| crystal | symmetry | functional | result | lab value |
|---|---|---|---|---|
| TiFe4Al | F-43m | r²SCAN | normalized volume derivative of the magnetic moment, (V/M)(dM/dV) 1.25; inverse volume compressibility 153 GPa | - |
| Sc$_4$SnBiO | Cmcm, No. 63 | r²SCAN | resistivity–mean free path product along the worst axis 38.4 ×10⁻¹⁶ Ω m²; current spin polarisation P 3 % | - |
| Cs$_2$AgAsI$_6$ | Fm-3m, No. 225 | r2SCAN+rVV10 | nearest-neighbour As–I distance 2.87 Å; nearest-neighbour Ag–I distance 2.95 Å; nearest-neighbour Cs–I distance 4.11 Å | - |
| Cs$_3$Hg$_2$F$_9$ | P-3m1, No. 164 | r²SCAN | CBM effective mass 2.20 mₑ | - |
| Er$_5$CoSb$_2$ | Pnma, No. 62 | r2SCAN+rVV10 | partial DOS of Er 5d states at E$_F$ per eV and Er atom 0.66; partial DOS of Co 3d states at E$_F$ per eV and Co atom 0.33; partial DOS of Sb 5s states at E$_F$ per eV and Sb atom 0.007; partial DOS of Sb 5p states at E$_F$ per eV and Sb atom 0.095 | - |
| Sr3Mg2Sn4 | C2/m | r²SCAN | shear elastic modulus 26.8 GPa; Young's modulus (Y) 65.2 GPa; negative ratio of transverse to axial strain 0.22; calculated density 4.72 g cm⁻³; inverse volume compressibility 38.0 GPa; Ranganathan–Ostoja-Starzewski anisotropy index 0.61 | - |
| FePd$_3$Pt$_2$ | Cmmm, No. 65 | r²SCAN | volume-normalized absorption cross section of a small nanosphere in water (400–700 nm) 12 μm²/μm³; volume-normalized absorption cross section of a small nanosphere in water (700–1350 nm) 2.8 μm²/μm³ | - |
| Pb6O(BO3)3F | Pbcm | r²SCAN | theoretical electronic band gap 3.30 eV | - |
| Ru$_2$Sb$_3$Te | Pm, No. 6 | r²SCAN | cell volume per atom 22.1 Å³ per atom | - |
| Cs$_3$Ge$_2$Br$_7$ | I4/mmm, No. 139 | r2SCAN+rVV10 | ΔE$_{hull}$ 9 meV atom⁻¹; crystal binding energy relative to isolated atoms 3.10 eV/atom; calculated density 4.25 g cm⁻³ | - |
| C$_{14}$H$_{18}$BrClN$_2$ | P-1, No. 2 | r2SCAN+rVV10 | Pugh's ductility index (B/G) 2.46; longitudinal elastic wave velocity (v$_l$) 3.36 km/s; transverse acoustic velocity 1.73 km/s; Debye velocity 1.93 km/s; Debye temperature (Θ$_D$) 271 K; minimum lattice thermal conductivity 0.84 W/m-K | - |
| BaIrGa$_3$ | P-1, No. 2 | r²SCAN | partial DOS of Ba 5d states at E$_F$ per eV and Ba atom 0.30; partial DOS of Ir 5d states at E$_F$ per eV and Ir atom 0.21; partial DOS of Ga 4s states at E$_F$ per eV and Ga atom 0.016; partial DOS of Ga 4p states at E$_F$ per eV and Ga atom 0.13 | - |
| Mg$_2$ZrTiN$_4$ | P2/m, No. 10 | r2SCAN shifted to the HSE06 gap | refractive index at 589 nm normal to the bc plane 2.90; n (E ∥ c, λ = 589 nm) 3.34; refractive index n along [010] at λ = 589 nm 3.36 | - |
| double perovskite LiPr$_2$IrO$_6$ | - | r²SCAN | B$_0$ 116 GPa | - |
| GdBiO4 | P21/c | r²SCAN | second-order elastic constant C$_{11}$ 202 GPa; second-order elastic constant C$_{12}$ 83.0 GPa; second-order elastic constant C$_{13}$ 78.2 GPa; second-order elastic constant C$_{22}$ 253 GPa; second-order elastic constant C$_{23}$ 86.6 GPa; second-order elastic constant C$_{33}$ 241 GPa | - |
| Nb$_{12}$IrGa$_3$ | Pmmm, No. 47 | r²SCAN | 4p orbital population per Ga atom (occupied states) 2.3; occupied Ga 4p band center relative to the Fermi level -2.74 eV | - |
| Ba$_2$AuGa | P2$_1$/m, No. 11 | r²SCAN | imaginary part of the interband dielectric function at 3 eV 6.2; imaginary part of the interband dielectric function at 5 eV 5.6 | - |
| Ca2Sn | Pnma | GW (G0W0@r2SCAN) | theoretical min. direct gap 0.59 eV; quasiparticle weight at the valence band maximum 0.73; quasiparticle renormalization factor Z at the CBM 0.74; theoretical fundamental gap including spin–orbit effects 0.57 eV; theoretical direct gap E$_g$,dir with spin-orbit coupling included 0.57 eV | band gap 0.9 eV (PbCl2 type), band gap 0.9 eV (298 K, from conductivity slope or optical absorption edge, not stated which) |
| CaMg2Ag2 | I4/mmm | r²SCAN | modulus of the magnesium nuclear quadrupole coupling e²Qq/h 0.201 MHz; highest nuclear quadrupole resonance frequency of magnesium 0.060 MHz; V$_{zz}$(Ag) -5.87 ×10²¹ V/m²; Ag quadrupolar asymmetry parameter η$_Q$ 0.00 | - |
| La$_2$YBi$_3$ | I4/mmm, No. 139 | r2SCAN+rVV10 | volume-normalized absorption cross section of a small nanosphere in water (400–700 nm) 11 μm²/μm³; volume-normalized absorption cross section of a small nanosphere in water (700–1350 nm) 4.4 μm²/μm³ | - |
| Li$_2$Mn$_3$GeO$_8$ | C2/m, No. 12 | r2SCAN+U | hole effective mass along a* 1.6 mₑ; m$_h$* (∥ b) 2.7 mₑ; m*$_h$,∥c 4.5 mₑ | - |
| Rb2GaNpCl6 | P-1 | r2SCAN+rVV10 | density of states effective mass for electrons 13 mₑ; effective DOS N$_c$ (T = 300 K) 1.2e+21 cm⁻³; separation between the lowest conduction band and the next one of the same spin 0.04 eV; energy separation to the opposite-spin conduction band minimum 0.75 eV; hole mass 8.9 mₑ; valence-band density-of-states effective mass 4.1 mₑ | - |
| YbBi$_2$O$_4$Cl | P4/mmm, No. 123 | r²SCAN | VB1–VB2 splitting in the spin channel of the VBM 0.04 eV | - |
| Cu2AgAu3 | P4/mmm | r²SCAN | shear elastic modulus 28.3 GPa; Young's modulus (Y) 79.6 GPa; negative ratio of transverse to axial strain 0.41; calculated density 14.8 g cm⁻³; inverse volume compressibility 145 GPa; Ranganathan–Ostoja-Starzewski anisotropy index 2.7 | - |
| half-Heusler GdNiBi | - | r2SCAN shifted to the HSE06 gap | n$_∞$ 4.20; high-frequency dielectric constant 17.7; 589 nm refractive index 4.71; E$_{onset}$ (direct absorption, α = 1/μm) 1.23 eV; theoretical absorption onset energy minus bandgap 0.87 eV; E$_{onset}$ (direct absorption, α = 10/μm) 1.49 eV | - |
| CaNiCuAs2 | I-4m2 | r²SCAN | 3d orbital population per Ni atom (occupied states) 9.0; occupied Ni 3d band center relative to the Fermi level -1.89 eV; 3d orbital population per Cu atom (occupied states) 9.7; occupied Cu 3d band center relative to the Fermi level -3.69 eV; 4s orbital population per As atom (occupied states) 1.7; occupied As 4s band center relative to the Fermi level -12.06 eV | - |
| Sr2CoAuN | P4/mmm | r²SCAN | real part ε$_1$ of the complex permittivity for 633 nm light 1.7; imaginary part of the dielectric constant at a wavelength of 633 nm 8.2 | - |
| C12H9Br2NO2S | P-1 | r2SCAN+rVV10 | average atomic basin volume of carbon from Bader analysis 10.6 Å^3; average atomic basin volume of hydrogen from Bader analysis 6.1 Å^3; average atomic basin volume of oxygen from Bader analysis 17.3 Å^3; average atomic basin volume of nitrogen from Bader analysis 13.9 Å^3; average atomic basin volume of sulfur from Bader analysis 5.6 Å^3; average atomic basin volume of bromine from Bader analysis 36.8 Å^3 | - |
| Mg$_3$Rh$_3$Si$_8$ | F-43m, No. 216 | r²SCAN | plasma frequency ω$_p$ 2.38 eV; root-mean-square Fermi velocity 2.96 ×10⁵ m/s; product of electrical resistivity ρ and carrier mean free path λ 27.1 ×10⁻¹⁶ Ω m² | - |
| Rb$_5$GdO$_4$ | Pmmn, No. 59 | r2SCAN+rVV10 | mean net atomic charge of Rb from Bader analysis 0.79 e; mean net atomic charge of Gd from Bader analysis 1.91 e; mean net atomic charge of O from Bader analysis -1.46 e | - |
| LaNiAl$_4$ | Pmma, No. 51 | r²SCAN | reflectance at 450 nm 59 %; reflectance at 550 nm 62 %; reflectance at 633 nm 60 %; reflectance at 650 nm 60 % | - |
| Mg$_2$PdF$_8$ | C2/m, No. 12 | HSE | theoretical electronic band gap 4.13 eV | - |